Calculated properties

r²SCAN run on amorphous InGaZnO4, O atom (neighbours Ga at 1.87 Å (which has 3 O), In at 2.10 Å (5 O), Zn at 2.10 Å (5 O), Ga at 2.11 Å (5 O); 3.08 Å from the defect) at an O vacancy (charge +1; the missing O was bonded to 2 Ga and 1 Zn; nearest metals Ga at 1.7 Å, Zn at 1.9 Å, In at 2.8 Å, Ga at 2.8 Å and In at 3.4 Å) (remark: not checked against measurements; a learned potential made the glass; this form is never the stable one in HSE06) finished: ¹⁷O isotropic hfcc = -35.4 MHz, principal value of A(¹⁷O) with the smallest magnitude = -23.6 MHz, ¹⁷O hyperfine coupling Ayy (intermediate-magnitude principal value) = -23.8 MHz, largest-magnitude principal component of the oxygen-17 hyperfine interaction = -58.8 MHz
LDA run on polar o-HfO₂ co-doped on the cation sublattice with Gd (12.5%) and Nb (12.5%), stress-free, one quasi-random Hf24Gd4Nb4O64 cell, uniform polarization reversal through the tetragonal structure (remark: the same calculation in r2SCAN+rVV10 missed its lab check; real films switch at far lower fields) finished: homogeneous-switching coercive field from the path's steepest slope, forward = 10.7 MV/cm, backward intrinsic coercive field (maximum-slope estimate from the switching path) = 12.6 MV/cm
ωB97M-V//ωB97X-D3(BJ) run on dissociative ionization of gas-phase MoBr₂(CO)₂ by electron impact to give MoBr(CO)₂⁺ + Br + 2e⁻ (remark: not checked against measurements; a ground state's spin is unsure) finished: thermodynamic threshold (T = 0 K) = 11.08 eV
PBEsol on r²SCAN+rVV10 geometries run on substrate-free Hf₀.₅Zr₀.₅O₂ film with a thickness of 8 cation layers, cut parallel to the (101) plane of the polar Pca21 crystal, polar axis c, Hf and Zr in alternate planes, with 1 × (O replaced by 2 F) on each face per 37 Å² cell (remark: not checked against measurements; it may have no barrier to the lower form; only metastable) finished: vacuum level on the side the polarization points toward minus that on the opposite side = -1.69 eV
optB88-vdW//rev-vdW-DF2 run on Rh₅Si₃ (No. 55) (remark: not checked against measurements) finished: ΔGf(200 °C), harmonic approximation = -0.671 eV atom⁻¹, ΔGf(300 °C), harmonic approximation = -0.674 eV atom⁻¹, ΔGf(400 °C), harmonic approximation = -0.676 eV atom⁻¹
transition-state theory on rev-vdW-DF2//r²SCAN+rVV10 run on bare Cu(111), reaction C2H5S* → C2H4 + SH* at a full inhibitor layer of ethanethiol (bound by EtSH → C2H5S* + ½ H2; 6.1 per nm²), 1.48 nm² cell (remark: r2SCAN+rVV10 missed its lab check on layers' densities and losses; with estimated vibrations) finished: Arrhenius Ea,fwd at 250 °C = 1.55 eV, log10 of the forward rate constant in s⁻¹ at 250 °C = -1.6, log10 of the rate constant of the reverse reaction in s⁻¹ at 250 °C = 7.5
r²SCAN-D4/SMD//B3LYP-D4 run on neutral Si–Ge bond hydrolysis in SiH(GeH₃)₂–GeH₃ (SiGe cluster model) in water, 3 further explicit waters, in pure water, an alternative to the lowest path found, direct path with no adduct (remark: this method missed its lab check; rough, as a constrained structure stands in for a saddle; ωB97M-V's barriers for Ge and SiGe are far above those from measured etch rates) finished: Gibbs energy of activation at 25 °C taken as the largest increase from the reactants or any preceding minimum = 130.1 kJ/mol
B2GP-PLYP-D3(BJ)//ωB97X-D3(BJ) run on gas-phase dissociative electron attachment e⁻ + C5F10O → (CF3)2CFCO⁻ (as loosely held pieces) + CF3, parent molecule: perfluoro(3-methyl-2-butanone) (remark: not checked against measurements) finished: thermodynamic threshold (T = 0 K) = 0.80 eV
r²SCAN run on amorphous InGaZnO_x (In/Ga/Zn molar ratio 3/1/2), O atom (of a hydroxyl; neighbours Ga at 1.91 Å (which has 5 O), Zn at 2.02 Å (4 O); H at 0.989 Å; 0.99 Å from the defect) at interstitial H (charge -1; as a hydroxyl; nearest metals Zn at 2.3 Å, Ga at 2.4 Å, Zn at 2.7 Å, In at 2.8 Å and Ga at 2.8 Å) (remark: such values missed their lab check; a learned potential made the glass; it may ionize in a larger cell; metals trap two of the electrons, and in HSE06 such forms are almost never as stable as charge +1; includes a lasting rearrangement of the glass) finished: ¹⁷O quadrupole coupling constant (C_Q) = -4.91 MHz, asymmetry ηQ of the quadrupole coupling tensor = 0.28
GGA-PBEsol run on an O vacancy in a stack of amorphous SiO2 between Ru(0001) electrodes with 1.1 more O per nm², 1.8 Å from the electrode's outer plane at interface 2, at a site bonded to 2 Ru + 1 Si, 10.5×10¹³ per cm² (remark: one site in one model; only its sign was checked against measurements) finished: electron injection barrier shift (positive = EWF increase) = 0.31 eV
r²SCAN+rVV10//rev-vdW-DF2 run on CH₃N on the N/Ti-terminated (100) surface of TiN (remark: the same calculation in rev-vdW-DF2 missed its lab check) finished: formation energy taking CH₄(g), NH₃(g) and H₂(g) as reference states = 1.31 eV
HSE06-D3(BJ)//r²SCAN+rVV10 run on fluorinated α-Al₂O₃(0001) with 15.3 F/nm², reaction Al(hfac)2* + F* → Al vacancy + AlF(hfac)2(g) at a top Al atom (originally bonded to 3 O and 3 F), 1.37 nm² cell (remark: not checked against measurements) finished: energy cost of releasing the etch product from the surface into the gas phase = 1.72 eV